ZnVSi2O6 (space group C2/c); r2SCAN+U; bulk modulus: 107 GPa
Yb2Mn12P7 (space group P-6); r²SCAN; bulk modulus: 81 GPa
MnZrO3 (space group R-3); r2SCAN+U; bulk modulus: 156 GPa
C9H9CuIN3 (space group P-1); r2SCAN+rVV10; bulk modulus: 13 GPa
Ba2RhAuN (space group P4/mmm); r2SCAN+rVV10; bulk modulus: 69 GPa
Ta2CSe2 (space group P-3m1); r2SCAN+rVV10; bulk modulus: 73 GPa
K3CrO4 (space group Fmm2); r2SCAN+U; bulk modulus: 36 GPa
Sr5Pa3O12 (space group P-62m); r²SCAN; bulk modulus: 98 GPa
Y3Rh2Si2 (space group Pbcm); r²SCAN; bulk modulus: 102 GPa
Sc5ZrNi4 (space group P4/mmm); r²SCAN; bulk modulus: 101 GPa
AgAuSe2 (space group C2/m); r²SCAN; bulk modulus: 34 GPa
SrRhTeO6 (space group P312); r²SCAN; bulk modulus: 104 GPa
Sc6Zn5Ga (space group Cmmm); r²SCAN; bulk modulus: 83 GPa
HfZrGe2Sb2 (space group P4mm); r²SCAN; bulk modulus: 107 GPa
La3Mg2In4 (space group C2/m); r²SCAN; bulk modulus: 49 GPa
Hf2Cr3Al (space group R-3m); r²SCAN; bulk modulus: 92 GPa